Relaxed structures from a DFT study of these cases:
- the reaction Sn(acnac)2* + F* + Hacnac(g) → Sn(acnac)3* + HF(g) (acnac = 4-iminopent-2-en-2-olate) at a top Sn atom (originally bonded to 6 F) on SnF4(001)
- the reaction Sn(acnac)3* + F* → Sn vacancy + SnF(acnac)3(g) (acnac = 4-iminopent-2-en-2-olate) at a top Sn atom (originally bonded to 6 F) on SnF4(001)
- the reaction Sn* + 4 F* → Sn vacancy + SnF4(g) at a top Sn atom (originally bonded to 6 F) on SnF4(001)
- the reaction Sn* + 4 F* + 3 Hacnac(g) → Sn vacancy + SnF(acnac)3(g) + 3 HF(g) (acnac = 4-iminopent-2-en-2-olate) at a top Sn atom (originally bonded to 6 F) on SnF4(001)
- the etch reaction SnF4(s) + 3 Hacnac(g) → SnF(acnac)3(g) + 3 HF(g) (acnac = 4-iminopent-2-en-2-olate) of bulk SnF4 (I4/mmm)
- a top Sn atom (originally bonded to 6 F) carrying 2 acnac (the surface has 2 F fewer; acnac = 4-iminopent-2-en-2-olate) on SnF4(001)
- a top Sn atom (originally bonded to 6 F) carrying 3 acnac (the surface has 3 F fewer; acnac = 4-iminopent-2-en-2-olate) on SnF4(001)

They can include metastable forms and reference structures, such as a clean host or a free molecule. Learned potentials proposed many of the starting structures, and made any amorphous part.

A slab (C15F117H24N3O3Sn30), relaxed in r2SCAN+rVV10 with the first 40 atoms held:
192
Lattice="12.8433 0 0 0.0001 12.8432 0 0 0 30" pbc="T T F"
F 6.421 -0.001 6
F 2.568 1.284 6
F 11.558 2.568 6
F 7.705 3.852 6
F 3.853 5.136 6
F 0 6.421 6
F 8.99 7.705 6
F 5.137 8.99 6
F 1.284 10.274 6
F 10.274 11.558 6
Sn 6.421 -0.001 7.871
F 4.495 0.642 7.851
F 10.916 0.641 7.852
Sn 2.568 1.284 7.872
F 0.641 1.926 7.852
F 7.064 1.926 7.851
Sn 11.558 2.568 7.872
F 3.21 3.21 7.852
F 9.632 3.211 7.852
Sn 7.705 3.852 7.872
F 5.779 4.495 7.852
F 12.201 4.494 7.852
Sn 3.852 5.137 7.872
F 1.926 5.779 7.852
F 8.348 5.779 7.852
Sn -0.001 6.421 7.871
F 4.495 7.063 7.851
F 10.916 7.063 7.852
Sn 8.99 7.705 7.872
F 0.642 8.347 7.852
F 7.063 8.348 7.852
Sn 5.137 8.989 7.872
F 3.21 9.632 7.852
F 9.633 9.632 7.852
Sn 1.284 10.274 7.872
F 5.779 10.916 7.852
F 12.201 10.916 7.852
Sn 10.274 11.558 7.872
F 1.927 12.2 7.852
F 8.348 12.2 7.852
F 12.818 0.006 9.838
F 9 1.235 9.817
F 2.568 1.278 9.762
F 5.107 2.542 9.807
F 11.564 2.565 9.76
F 1.296 3.84 9.817
F 7.704 3.842 9.762
F 3.846 5.135 9.76
F 10.293 5.146 9.758
F 0.003 6.419 9.761
F 6.404 6.441 9.772
F 2.58 7.71 9.819
F 8.986 7.718 9.759
F 5.142 9 9.762
F 11.556 8.991 9.82
F 1.289 10.278 9.76
F 10.268 11.553 9.763
F 6.422 12.839 9.759
F 7.699 10.312 9.879
F 3.881 11.569 9.879
F 9.677 3.199 11.611
F 5.747 4.505 11.62
Sn 10.276 5.14 11.647
F 8.363 5.82 11.602
Sn 8.99 1.29 11.706
F 0.63 1.93 11.708
F 7.042 1.86 11.651
Sn 5.136 2.57 11.697
F 3.211 3.183 11.735
Sn 1.284 3.849 11.706
F 12.202 4.507 11.691
F 1.934 5.772 11.686
Sn 6.42 6.426 11.662
F 4.501 7.073 11.717
F 10.919 7.056 11.696
Sn 2.568 7.704 11.709
F 0.641 8.344 11.693
F 7.042 8.349 11.711
Sn 11.56 8.992 11.711
F 3.219 9.624 11.724
F 9.627 9.603 11.717
F 12.213 10.909 11.705
F 1.924 12.209 11.706
Sn 12.841 12.841 11.727
F 4.538 0.637 11.798
F 10.897 0.626 11.756
Sn 7.708 10.273 11.767
F 5.799 10.974 11.812
Sn 3.847 11.556 11.769
F 8.312 12.226 11.832
F 7.732 3.888 13.273
F 10.207 5.095 13.541
F 0.013 0.004 13.612
F 8.884 1.466 13.599
F 5.309 2.61 13.59
F 11.546 2.567 13.605
F 1.272 3.883 13.593
F 3.873 5.1 13.585
F 6.472 6.336 13.551
F 0.001 6.407 13.637
F 2.529 7.676 13.597
F 11.554 8.931 13.598
F 7.732 10.194 13.648
F 1.27 10.269 13.641
F 10.331 11.5 13.62
F 2.564 1.299 13.664
F 8.95 7.576 13.69
F 5.116 8.99 13.719
F 3.81 11.553 13.652
Sn 7.748 3.78 15.142
F 0.694 1.927 15.537
Sn 11.621 2.524 15.493
F 3.206 3.263 15.548
F 9.673 3.303 15.502
F 5.898 4.541 15.461
F 12.239 4.47 15.539
Sn 3.909 5.147 15.474
Sn 0.014 6.404 15.523
F 4.488 7.061 15.459
Sn 1.214 10.302 15.531
F 12.139 10.906 15.53
Sn 10.143 11.559 15.518
F 8.38 12.253 15.515
F 10.963 0.63 15.556
Sn 2.699 1.26 15.564
F 1.966 5.797 15.606
F 10.891 6.964 15.57
Sn 8.961 7.65 15.574
F 7.031 8.218 15.644
F 0.586 8.35 15.596
Sn 5.116 9.052 15.623
F 9.641 9.54 15.611
F 4.502 0.7 15.741
F 8.332 5.609 15.675
F 3.097 9.572 15.665
F 1.874 12.207 15.657
F 5.689 10.836 15.925
F 7.301 2.482 16.41
H 6.544 0.025 17.107
F 2.401 1.413 17.447
F 11.518 2.597 17.372
F 4.044 5.11 17.353
F 0 6.387 17.405
F 8.989 7.535 17.449
F 1.13 10.286 17.431
F 10.348 11.485 17.407
F 4.976 8.668 17.482
H 7.527 11.729 17.998
C 7.052 12.711 18.059
H 7.826 0.62 18.186
H 5.01 11.382 18.215
H 0.258 0.931 18.52
H 3.27 6.844 18.525
H 1.74 7.748 18.583
H 12.128 12.292 18.612
H 2.273 0.302 18.981
H 2.219 9.801 18.963
N 5.017 11.926 19.074
C 12.642 0.216 19.198
C 2.564 7.359 19.178
C 6.073 12.714 19.183
N 2.948 9.691 19.661
H 11.879 0.722 19.79
N 2.09 12.551 19.785
H 2.174 6.613 19.874
C 3.277 8.444 19.916
C 0.815 12.405 20.078
C 6.322 0.694 20.3
H 7.209 1.309 20.251
Sn 3.667 11.426 20.613
C 4.28 8.07 20.833
H 4.462 7.009 20.935
C 0.35 11.657 21.182
H 12.121 11.577 21.288
C 5.549 0.804 21.441
C 5.096 8.917 21.56
O 5.042 10.21 21.571
O 4.462 0.149 21.691
H 7.151 8.668 22.013
C 1.125 11.104 22.187
O 2.417 11.11 22.241
H 6.833 2.322 22.283
C 6.186 8.355 22.419
C 5.94 1.753 22.531
H 6.154 7.269 22.467
H 5.111 2.436 22.723
H 12.231 10.489 23.314
H 6.108 8.772 23.425
H 0.8 9.41 23.425
C 0.474 10.45 23.366
H 6.107 1.191 23.452
H 0.815 10.941 24.28

A slab (C15F117H24N3O3Sn30), relaxed in r2SCAN+rVV10 with the first 40 atoms held:
192
Lattice="12.8433 0 0 0.0001 12.8432 0 0 0 30" pbc="T T F"
F 6.421 -0.001 6
F 2.568 1.284 6
F 11.558 2.568 6
F 7.705 3.852 6
F 3.853 5.136 6
F 0 6.421 6
F 8.99 7.705 6
F 5.137 8.99 6
F 1.284 10.274 6
F 10.274 11.558 6
Sn 6.421 -0.001 7.871
F 4.495 0.642 7.851
F 10.916 0.641 7.852
Sn 2.568 1.284 7.872
F 0.641 1.926 7.852
F 7.064 1.926 7.851
Sn 11.558 2.568 7.872
F 3.21 3.21 7.852
F 9.632 3.211 7.852
Sn 7.705 3.852 7.872
F 5.779 4.495 7.852
F 12.201 4.494 7.852
Sn 3.852 5.137 7.872
F 1.926 5.779 7.852
F 8.348 5.779 7.852
Sn -0.001 6.421 7.871
F 4.495 7.063 7.851
F 10.916 7.063 7.852
Sn 8.99 7.705 7.872
F 0.642 8.347 7.852
F 7.063 8.348 7.852
Sn 5.137 8.989 7.872
F 3.21 9.632 7.852
F 9.633 9.632 7.852
Sn 1.284 10.274 7.872
F 5.779 10.916 7.852
F 12.201 10.916 7.852
Sn 10.274 11.558 7.872
F 1.927 12.2 7.852
F 8.348 12.2 7.852
F 12.83 0.011 9.791
F 2.574 1.283 9.762
F 8.978 1.281 9.843
F 5.139 2.568 9.837
F 11.555 2.568 9.761
F 1.296 3.844 9.796
F 7.702 3.848 9.762
F 3.859 5.138 9.762
F 10.266 5.127 9.784
F 0.006 6.419 9.761
F 6.422 6.422 9.823
F 2.588 7.713 9.809
F 8.983 7.708 9.762
F 5.14 8.99 9.76
F 11.564 8.993 9.765
F 1.288 10.274 9.762
F 3.874 11.546 9.839
F 10.263 11.562 9.761
F 6.418 12.841 9.76
F 7.683 10.283 9.86
F 10.921 7.062 11.646
Sn 12.839 0.002 11.681
F 4.548 0.626 11.731
F 10.911 0.641 11.703
Sn 8.988 1.287 11.733
F 0.635 1.931 11.706
Sn 5.135 2.568 11.728
F 3.205 3.203 11.716
F 9.617 3.219 11.708
Sn 1.286 3.853 11.686
F 5.786 4.49 11.718
F 12.203 4.486 11.657
Sn 10.28 5.134 11.674
F 1.96 5.774 11.676
F 8.355 5.77 11.698
Sn 6.428 6.416 11.712
F 4.509 7.082 11.737
Sn 2.579 7.706 11.699
F 0.651 8.348 11.67
F 7.01 8.362 11.737
Sn 11.561 8.989 11.653
F 3.269 9.612 11.732
F 9.639 9.64 11.676
F 12.174 10.921 11.671
Sn 3.844 11.563 11.729
F 1.919 12.215 11.653
F 7.049 1.892 11.756
Sn 7.706 10.271 11.75
F 5.778 10.926 11.812
F 8.278 12.223 11.755
F 0.039 6.374 13.526
F 8.99 7.76 13.542
F 11.572 8.947 13.543
F 1.292 10.315 13.485
F 8.987 1.276 13.62
F 5.114 2.548 13.614
F 11.537 2.629 13.616
F 1.289 3.901 13.575
F 10.316 5.175 13.563
F 6.453 6.404 13.597
F 2.569 7.701 13.593
F 7.716 10.26 13.636
F 10.171 11.545 13.636
F 3.811 11.6 13.609
F 12.811 12.818 13.569
F 2.539 1.213 13.655
F 7.71 3.784 13.724
F 3.895 5.172 13.657
F 5.059 8.937 14.203
F 0.66 1.923 15.423
F 8.326 5.757 15.427
Sn 0.023 6.422 15.409
F 10.928 7.039 15.446
Sn 8.953 7.654 15.424
F 0.703 8.334 15.378
Sn 1.202 10.318 15.372
F 12.116 10.84 15.355
F 10.869 0.679 15.5
Sn 11.613 2.56 15.505
F 3.137 3.185 15.506
Sn 3.888 5.028 15.537
Sn 10.175 11.598 15.529
Sn 2.607 1.204 15.558
Sn 7.759 3.753 15.623
F 12.318 4.495 15.597
F 1.999 5.865 15.577
F 3.16 9.946 15.581
F 9.774 3.386 15.65
F 5.751 4.261 15.668
F 7.082 8.312 15.696
F 9.678 9.563 15.672
F 1.65 12.235 15.704
F 4.362 0.52 15.838
F 4.892 6.763 15.795
F 7.392 1.91 15.987
F 8.351 11.959 16.012
Sn 4.967 8.806 16.09
F 5.82 10.607 16.409
H 5.272 2.4 17.248
F 0.009 6.57 17.297
F 9.122 7.576 17.325
H 2.508 8.665 17.268
F 1.083 10.048 17.274
H 7.038 0.521 17.445
F 2.286 1.435 17.426
F 11.674 2.514 17.39
F 3.719 4.956 17.432
F 10.702 11.609 17.364
F 7.815 4.239 17.47
N 3.436 8.3 17.462
H 8.802 9.817 17.562
O 6.044 8.739 18.002
N 6.416 0.064 18.113
H 10.758 9.183 18.236
C 5.47 2.27 18.314
N 8.436 10.231 18.41
Sn 6.466 10.877 18.401
H 6.457 2.693 18.503
C 3.501 7.567 18.54
C 5.431 0.809 18.591
O 4.476 10.817 18.825
H 4.706 2.806 18.87
H 1.397 7.798 18.899
C 5.914 7.768 18.919
H 2.009 6.148 18.968
H 7.946 7.193 19.048
H 1.88 11.156 18.993
C 4.726 7.143 19.119
C 2.235 7.186 19.227
C 10.611 9.564 19.242
C 4.318 0.31 19.299
C 3.847 11.859 19.303
C 9.259 10.171 19.433
H 11.374 10.318 19.443
H 3.634 1.057 19.672
C 7.123 7.449 19.718
C 2.484 11.547 19.816
H 4.678 6.365 19.867
H 10.738 8.747 19.956
H 1.995 12.427 20.226
H 2.355 7.248 20.308
H 7.434 8.317 20.305
H 6.924 6.621 20.394
O 6.591 10.903 20.463
H 2.552 10.762 20.573
C 8.931 10.612 20.736
C 7.671 10.928 21.188
H 9.735 10.612 21.458
C 7.427 11.286 22.617
H 6.948 12.266 22.66
H 6.727 10.572 23.056
H 8.345 11.302 23.2

A slab (C15F117H24N3O3Sn30), relaxed in r2SCAN+rVV10 with the first 40 atoms held:
192
Lattice="12.8433 0 0 0.0001 12.8432 0 0 0 30" pbc="T T F"
F 6.421 -0.001 6
F 2.568 1.284 6
F 11.558 2.568 6
F 7.705 3.852 6
F 3.853 5.136 6
F 0 6.421 6
F 8.99 7.705 6
F 5.137 8.99 6
F 1.284 10.274 6
F 10.274 11.558 6
Sn 6.421 -0.001 7.871
F 4.495 0.642 7.851
F 10.916 0.641 7.852
Sn 2.568 1.284 7.872
F 0.641 1.926 7.852
F 7.064 1.926 7.851
Sn 11.558 2.568 7.872
F 3.21 3.21 7.852
F 9.632 3.211 7.852
Sn 7.705 3.852 7.872
F 5.779 4.495 7.852
F 12.201 4.494 7.852
Sn 3.852 5.137 7.872
F 1.926 5.779 7.852
F 8.348 5.779 7.852
Sn -0.001 6.421 7.871
F 4.495 7.063 7.851
F 10.916 7.063 7.852
Sn 8.99 7.705 7.872
F 0.642 8.347 7.852
F 7.063 8.348 7.852
Sn 5.137 8.989 7.872
F 3.21 9.632 7.852
F 9.633 9.632 7.852
Sn 1.284 10.274 7.872
F 5.779 10.916 7.852
F 12.201 10.916 7.852
Sn 10.274 11.558 7.872
F 1.927 12.2 7.852
F 8.348 12.2 7.852
F 12.839 0.004 9.791
F 2.572 1.28 9.762
F 8.972 1.291 9.839
F 5.141 2.571 9.847
F 11.557 2.568 9.761
F 1.293 3.849 9.804
F 7.698 3.851 9.761
F 3.857 5.14 9.762
F 10.268 5.12 9.785
F 0.007 6.42 9.76
F 6.412 6.429 9.819
F 2.592 7.717 9.838
F 8.982 7.706 9.762
F 5.14 8.992 9.761
F 11.573 8.996 9.764
F 1.291 10.274 9.762
F 7.682 10.279 9.833
F 10.267 11.562 9.762
F 6.416 12.84 9.759
F 3.868 11.545 9.85
F 10.936 7.055 11.629
F 9.641 9.637 11.65
Sn 12.839 0.003 11.68
F 4.545 0.633 11.731
F 10.912 0.649 11.679
Sn 8.988 1.288 11.73
F 0.638 1.932 11.704
Sn 5.133 2.572 11.738
F 3.203 3.206 11.718
F 9.609 3.221 11.713
Sn 1.285 3.855 11.694
F 5.777 4.497 11.72
F 12.199 4.486 11.672
Sn 10.276 5.135 11.675
F 1.945 5.78 11.691
F 8.346 5.757 11.682
Sn 6.426 6.419 11.708
Sn 2.577 7.71 11.729
F 0.653 8.355 11.684
F 7.007 8.366 11.733
Sn 11.563 8.986 11.652
Sn 7.71 10.273 11.722
F 12.206 10.91 11.683
Sn 3.847 11.565 11.74
F 1.916 12.203 11.684
F 8.272 12.226 11.729
F 7.049 1.897 11.765
F 4.505 7.081 11.758
F 3.267 9.615 11.756
F 5.784 10.926 11.805
F 9.019 7.706 13.47
F 11.558 8.934 13.542
F 10.211 11.564 13.537
F 8.986 1.259 13.619
F 5.118 2.562 13.626
F 11.5 2.598 13.613
F 1.275 3.904 13.583
F 10.303 5.176 13.565
F 0.008 6.409 13.564
F 6.451 6.4 13.594
F 2.551 7.68 13.624
F 1.344 10.253 13.586
F 7.753 10.27 13.608
F 3.838 11.637 13.617
F 12.805 12.836 13.566
F 2.545 1.258 13.677
F 7.695 3.798 13.728
F 3.851 5.144 13.666
F 4.983 9.007 14.131
F 12.143 10.848 15.308
F 0.641 1.948 15.426
Sn 12.821 6.415 15.446
Sn 8.936 7.679 15.355
Sn 10.21 11.558 15.431
F 10.895 0.637 15.53
Sn 11.581 2.545 15.501
Sn 3.845 5.057 15.549
F 8.328 5.77 15.455
F 10.876 7.042 15.508
F 0.676 8.32 15.502
F 7.066 8.35 15.47
F 9.71 9.548 15.544
Sn 1.238 10.291 15.473
Sn 2.582 1.213 15.58
F 3.142 3.198 15.591
Sn 7.722 3.768 15.626
F 12.253 4.485 15.555
F 1.936 5.828 15.615
F 3.231 10.065 15.648
F 9.723 3.339 15.652
F 5.738 4.358 15.68
F 4.749 6.856 15.707
F 1.635 12.247 15.681
F 4.339 0.539 15.878
F 7.29 1.943 16.006
Sn 4.961 8.876 16.022
F 8.403 11.955 15.952
F 5.854 10.67 16.365
H 5.211 2.408 17.321
F 12.727 6.459 17.334
F 8.883 7.712 17.282
O 3.369 8.39 17.347
F 10.631 11.456 17.308
F 2.232 1.43 17.445
F 11.634 2.518 17.387
F 0.976 10.181 17.354
H 6.944 0.509 17.532
F 7.782 4.245 17.482
F 3.75 5.078 17.452
H 7.089 8.413 17.591
H 8.997 10.779 17.846
N 6.12 8.594 17.874
N 6.299 0.045 18.173
C 5.37 2.259 18.391
Sn 6.326 10.848 18.416
C 3.343 7.854 18.496
C 5.313 0.793 18.641
H 6.353 2.67 18.621
H 1.256 8.212 18.634
H 10.615 9.071 18.558
N 8.372 10.514 18.605
H 7.138 6.061 18.667
H 1.736 6.522 18.743
O 4.31 10.819 18.68
C 5.777 7.66 18.841
H 4.59 2.791 18.93
C 2.003 7.539 19.047
H 1.738 11.112 19.051
C 4.486 7.462 19.23
C 4.197 0.273 19.33
C 3.715 11.827 19.269
C 6.878 6.834 19.404
H 11.029 10.554 19.387
C 10.45 9.634 19.477
H 7.783 7.413 19.579
C 8.996 9.956 19.63
H 3.53 1.003 19.761
C 2.387 11.485 19.846
H 4.306 6.799 20.065
H 2.018 7.574 20.136
H 6.565 6.336 20.319
H 10.808 9.059 20.328
H 1.919 12.343 20.321
O 6.227 10.566 20.471
H 2.512 10.676 20.572
C 8.385 9.661 20.865
C 7.098 9.996 21.237
H 9.003 9.178 21.607
H 5.8 8.961 22.552
C 6.596 9.708 22.615
H 6.151 10.612 23.033
H 7.38 9.342 23.273

A slab (C15F117H24N3O3Sn30), relaxed in r2SCAN+rVV10 with the first 40 atoms held:
192
Lattice="12.8433 0 0 0.0001 12.8432 0 0 0 30" pbc="T T F"
F 6.421 -0.001 6
F 2.568 1.284 6
F 11.558 2.568 6
F 7.705 3.852 6
F 3.853 5.136 6
F 0 6.421 6
F 8.99 7.705 6
F 5.137 8.99 6
F 1.284 10.274 6
F 10.274 11.558 6
Sn 6.421 -0.001 7.871
F 4.495 0.642 7.851
F 10.916 0.641 7.852
Sn 2.568 1.284 7.872
F 0.641 1.926 7.852
F 7.064 1.926 7.851
Sn 11.558 2.568 7.872
F 3.21 3.21 7.852
F 9.632 3.211 7.852
Sn 7.705 3.852 7.872
F 5.779 4.495 7.852
F 12.201 4.494 7.852
Sn 3.852 5.137 7.872
F 1.926 5.779 7.852
F 8.348 5.779 7.852
Sn -0.001 6.421 7.871
F 4.495 7.063 7.851
F 10.916 7.063 7.852
Sn 8.99 7.705 7.872
F 0.642 8.347 7.852
F 7.063 8.348 7.852
Sn 5.137 8.989 7.872
F 3.21 9.632 7.852
F 9.633 9.632 7.852
Sn 1.284 10.274 7.872
F 5.779 10.916 7.852
F 12.201 10.916 7.852
Sn 10.274 11.558 7.872
F 1.927 12.2 7.852
F 8.348 12.2 7.852
F 12.83 0.011 9.792
F 2.574 1.283 9.762
F 8.977 1.281 9.843
F 5.14 2.568 9.838
F 11.555 2.567 9.761
F 1.296 3.844 9.796
F 7.702 3.848 9.762
F 3.859 5.138 9.762
F 10.266 5.127 9.784
F 0.006 6.419 9.761
F 6.422 6.422 9.823
F 2.587 7.713 9.81
F 8.983 7.708 9.762
F 5.14 8.99 9.76
F 11.564 8.992 9.765
F 1.288 10.274 9.762
F 3.874 11.546 9.84
F 10.264 11.561 9.761
F 6.418 12.841 9.759
F 7.684 10.282 9.86
F 10.921 7.062 11.647
Sn 12.839 0.002 11.681
F 4.548 0.625 11.732
F 10.911 0.641 11.704
Sn 8.988 1.286 11.733
F 0.636 1.93 11.706
Sn 5.135 2.568 11.728
F 3.205 3.202 11.716
F 9.617 3.219 11.709
Sn 1.286 3.853 11.686
F 5.786 4.489 11.719
F 12.203 4.486 11.657
Sn 10.28 5.133 11.674
F 1.961 5.773 11.676
F 8.355 5.769 11.7
Sn 6.428 6.416 11.713
F 4.509 7.081 11.737
Sn 2.579 7.706 11.7
F 0.651 8.348 11.67
F 7.01 8.361 11.737
Sn 11.561 8.988 11.654
F 3.269 9.612 11.733
F 9.639 9.639 11.676
F 12.174 10.921 11.671
Sn 3.844 11.563 11.73
F 1.919 12.214 11.654
F 7.049 1.892 11.757
Sn 7.707 10.27 11.751
F 5.778 10.926 11.812
F 8.278 12.222 11.755
F 0.04 6.373 13.526
F 8.989 7.761 13.543
F 11.572 8.947 13.543
F 1.292 10.315 13.486
F 8.988 1.276 13.62
F 5.114 2.547 13.615
F 11.538 2.627 13.615
F 1.289 3.9 13.575
F 10.317 5.175 13.563
F 6.452 6.404 13.597
F 2.569 7.701 13.593
F 7.716 10.259 13.637
F 10.171 11.543 13.634
F 3.812 11.599 13.61
F 12.811 12.817 13.569
F 2.539 1.21 13.658
F 7.708 3.783 13.724
F 3.896 5.171 13.659
F 5.058 8.936 14.205
F 0.659 1.921 15.425
F 8.325 5.757 15.423
Sn 0.023 6.42 15.409
F 10.928 7.039 15.445
Sn 8.952 7.653 15.426
F 0.703 8.332 15.379
Sn 1.201 10.317 15.373
F 12.115 10.84 15.356
F 10.869 0.678 15.499
Sn 11.612 2.559 15.504
F 3.134 3.184 15.505
Sn 3.887 5.025 15.539
Sn 10.174 11.598 15.528
Sn 2.606 1.203 15.561
F 9.774 3.387 15.647
Sn 7.759 3.754 15.622
F 12.318 4.493 15.597
F 1.999 5.863 15.578
F 3.159 9.944 15.583
F 5.75 4.259 15.67
F 7.081 8.31 15.699
F 9.677 9.562 15.674
F 1.65 12.233 15.708
F 4.363 0.522 15.844
F 4.89 6.762 15.797
F 7.396 1.911 15.992
F 8.35 11.958 16.01
Sn 4.965 8.804 16.092
F 5.82 10.604 16.415
H 5.261 2.407 17.267
F 0.007 6.568 17.297
F 9.122 7.571 17.326
H 2.505 8.665 17.27
F 1.08 10.046 17.275
F 2.285 1.436 17.429
F 11.67 2.512 17.39
F 3.718 4.951 17.433
F 10.698 11.608 17.364
H 7.051 0.515 17.456
F 7.821 4.243 17.469
N 3.433 8.298 17.464
H 8.806 9.831 17.559
O 6.039 8.734 18.006
N 6.423 0.058 18.12
H 10.752 9.165 18.239
C 5.489 2.27 18.326
N 8.435 10.227 18.414
Sn 6.464 10.872 18.407
H 6.484 2.683 18.49
C 3.496 7.565 18.542
C 5.441 0.808 18.598
O 4.473 10.82 18.826
H 4.746 2.811 18.905
H 1.39 7.79 18.892
C 5.909 7.76 18.921
H 2.01 6.143 18.977
H 7.939 7.18 19.041
H 1.874 11.186 18.971
C 4.72 7.138 19.121
C 2.229 7.185 19.227
C 10.612 9.558 19.24
C 4.323 0.314 19.299
C 3.846 11.865 19.3
C 9.256 10.154 19.439
H 11.368 10.325 19.421
H 3.642 1.063 19.671
C 7.119 7.434 19.714
C 2.476 11.561 19.802
H 4.67 6.359 19.868
H 10.759 8.755 19.965
H 1.994 12.442 20.218
H 2.346 7.256 20.309
H 7.435 8.297 20.306
H 6.921 6.603 20.387
O 6.586 10.889 20.469
H 2.529 10.767 20.55
C 8.923 10.573 20.748
C 7.663 10.893 21.198
H 9.724 10.557 21.473
C 7.417 11.233 22.632
H 6.98 12.232 22.689
H 6.681 10.542 23.046
H 8.327 11.199 23.225

A molecule (C15FH24N3O3Sn), relaxed in r2SCAN+rVV10:
47
C15FH24N3O3Sn
Sn -0.648 -0.327 0.044
F -2.479 -1.033 0.071
O -1.331 0.854 -1.6
C -0.978 2.041 -1.909
C -1.918 2.758 -2.833
C 0.188 2.673 -1.481
C 1.178 2.081 -0.687
C 2.434 2.855 -0.404
N 1.076 0.876 -0.164
H -2.107 2.136 -3.709
H -2.875 2.888 -2.324
H -1.539 3.728 -3.146
H 0.374 3.676 -1.838
H 2.576 3.666 -1.114
H 2.374 3.284 0.6
H 3.305 2.199 -0.432
H 1.883 0.542 0.349
O -1.5 1.334 1.101
C -2.143 1.253 2.202
C -3.098 2.38 2.459
C -1.994 0.241 3.147
C -1.075 -0.813 3.057
C -0.93 -1.739 4.23
N -0.326 -1.047 1.999
H -3.897 2.333 1.716
H -3.534 2.342 3.456
H -2.583 3.331 2.316
H -2.583 0.309 4.05
H -1.562 -2.617 4.07
H 0.099 -2.086 4.327
H -1.238 -1.264 5.159
H 0.351 -1.793 2.08
O 1.703 -1.67 0.467
C 2.412 -2.115 -0.466
C 3.867 -2.395 -0.164
C 1.928 -2.403 -1.757
C 0.587 -2.344 -2.131
C 0.191 -2.928 -3.461
N -0.401 -1.842 -1.401
H 3.927 -3.146 0.626
H 4.425 -2.742 -1.032
H 4.334 -1.489 0.227
H 2.62 -2.815 -2.478
H -0.585 -3.684 -3.32
H -0.228 -2.147 -4.1
H 1.034 -3.387 -3.97
H -1.313 -1.957 -1.829

A molecule (C15FH24N3O3Sn), relaxed in r2SCAN+rVV10:
47
C15FH24N3O3Sn
Sn 0.579 0.08 -0.854
F 1.729 0.241 -2.553
O -1.545 -0.225 -0.491
C -2.205 -1.314 -0.443
C -3.525 -1.223 0.267
C -1.807 -2.522 -1.01
C -0.642 -2.686 -1.771
C -0.407 -4 -2.46
N 0.263 -1.743 -1.915
H -4.115 -2.133 0.177
H -3.34 -1.018 1.325
H -4.089 -0.376 -0.126
H -2.475 -3.367 -0.924
H -1.329 -4.566 -2.574
H 0.042 -3.847 -3.443
H 0.291 -4.598 -1.868
H 1.014 -1.944 -2.562
O 0.57 -1.286 0.837
C 1.263 -1.247 1.908
C 0.706 -2.048 3.05
C 2.464 -0.562 2.065
C 3.112 0.132 1.033
C 4.482 0.693 1.292
N 2.581 0.318 -0.154
H 1.373 -2.075 3.909
H 0.499 -3.065 2.711
H -0.25 -1.612 3.351
H 2.969 -0.634 3.017
H 5.1 0.639 0.395
H 4.391 1.747 1.568
H 4.984 0.172 2.104
H 3.179 0.751 -0.845
O 0.186 1.404 0.825
C -0.675 2.339 0.929
C -0.998 2.744 2.339
C -1.282 2.997 -0.136
C -0.974 2.759 -1.483
C -1.582 3.649 -2.53
N -0.176 1.793 -1.879
H -0.071 2.964 2.873
H -1.662 3.605 2.387
H -1.466 1.899 2.849
H -1.975 3.795 0.089
H -1.887 4.608 -2.116
H -0.882 3.82 -3.349
H -2.466 3.161 -2.947
H 0.046 1.777 -2.866
